Simulation summary

Calculations on MgCdZnO3 (space group P-3m1) (-2% biaxial strain in the (11-20) plane) with GGA-PBEsol yield a volume of 10.4 Å³/atom.
Calculations on PbAuYMg (space group F$\bar{4}$3m) with SevenNet-0 (machine-learned potential) yield a volume of 23.7 Å³/atom.
Calculations on Al$_{3}$GaSc$_{2}$N$_{6}$ (space group Cm) (uniaxial strain ε = +1% along [001]) with DFT-LDA (remark: doubtful) yield a hole mass (harmonic mean over directions) of 4.782 m_e.
Calculations on SnNiAs$_{2}$ (space group R3m) (uniaxial strain ε = -1% along [11$\bar{2}$0]) with GGA-PBE yield a mean transverse strain of 0.389 %.
With PET-OMat-S (machine-learned potential), we obtain for Zr$_{2}$NbCN$_{2}$ (space group P3m1) a lowest optical phonon at the zone centre (negative if imaginary) of 119.8 cm⁻¹.
Calculations on As$_{2}$O$_{5}$ (space group Fdd2) with HSE06@PBE yield a calculated band gap of 4.03 eV.
With GGA-PBEsol, we obtain for AgAu$_{2}$Co (space group C2/m) (uniaxial strain ε = -0.8% along [100]) a longest distance from Co to its first shell of neighbours of 2.863 Å and a mean transverse strain of 0.324 %.
Calculations on lonsdaleite-type Sn with PET-OMat-S (machine-learned potential) yield an elastic constant C44 of 18.40 GPa.
With GGA-PBEsol, we obtain for ScInAl2N4 (space group P2/m) (+3.6% shear strain between [001] and [010]) an energy relative to the unstrained cell of 6.952 meV/atom and a shear stress of 6.128 GPa.
Calculations on Sc$_{4}$Y$_{3}$N$_{7}$ (space group C2/m) (C2/m configuration, 43% heteroatomic pairs) with GGA-PBE yield an energy relative to the C2/m order with 48% unlike pairs of -0.848 meV/atom.
Calculations on LiHS (space group Ama2) with GGA-PBEsol (remark: without LO-TO splitting) yield a top optical phonon of 2529 cm-1.
With GGA-PBEsol, we obtain for Nb$_{2}$TaTi$_{2}$N$_{5}$ (space group C2/m) ((010)-plane biaxial strain: +2%) a longest distance from Ti to its first shell of neighbours of 2.217 Å and a strain normal to the (010) plane of -1.427 %.